Calculated properties

crystal, symmetry, case, functional, remark, result
monoclinic HgAlInS₂Se₂, #5, "V_{In}×, 35 atoms/cell", HSE06@PBE, doubtful, calculated width of the largest electronic gap close to EF 1.355 eV
orthorhombic ordered Cd₀.₇₅Zn₀.₂₅S₀.₅Te₀.₅, #35, -, r2SCAN meta-GGA, -, calculated width of the largest electronic gap close to EF 0.966 eV; calculated E_LUMO − E_HOMO 0.966 eV
trigonal HgZn₂SeTe₂, #156, "V_{Te}× (next to 3 Hg and 1 Zn), 24 atoms/cell", GGA-PBE, -, calculated width of the largest electronic gap close to EF 0.206 eV; calculated E_LUMO − E_HOMO 0.206 eV
orthorhombic ordered AlP₀.₇₅As₀.₂₅, #38, "Te_{As}, biaxial ε∥ = -1.2% on (001), doping level 1/4", GGA-PBE, -, calculated width of the largest electronic gap close to EF 1.049 eV; calculated E_LUMO − E_HOMO 0.000 eV